Ag$_4$Sr$_2$SbAs$_3$ in P-4m2, neutral arsenic monovacancy (V$_\text{As}$) (8-fold site), supercell size: 30 atoms by r²SCAN+SOC => density of states within about 0.4 eV of the Fermi level 0.232 states/eV per atom
NiCaO$_3$ in R-3c, (11-20)-oriented surface, thickness t = 10.6 Å by PBEsol => density of states within about 0.2 eV of the Fermi level 0.631 states/eV per atom
SrCaPt8B2 in P6/mmm, C substituting for B, 16.7% C by LDA => density of states within about 0.4 eV of the Fermi level 0.493 states/eV per atom
IrZnF$_6$ in R-3 by vdW-DF => largest spin moment on one atom 0.661 μB
ordered Ga$_{0.5}$Al$_{0.5}$N in Pna2$_1$, (0 1 0)-oriented surface, thickness t = 9.4 Å by TASK => ionization potential 5.86 eV
CoTiSi in P31m, yttrium-on-titanium substitution (Y$_\text{Ti}$), substituted fraction x = 1/9 by PET-OMat-S (machine-learned potential) => substitution energy 1.15 eV
orthorhombic perovskite NbSrO$_3$, (1 0 0)-oriented surface, thickness t = 8.5 Å by HISS (remark: doubtful: it includes the strain energy of another functional's geometry) => surface energy 1.38 J/m²
Pt$_3$Hf$_2$Mg$_2$ in R-3m by MACE-MPA-0 (machine-learned potential) => elastic constant C44 39.96 GPa, Poisson's ratio (Hill average) 0.334, longitudinal speed of sound in a polycrystal 3.630 km/s, transverse speed of sound in a polycrystal 1.814 km/s, elastic Debye temperature 226.2 K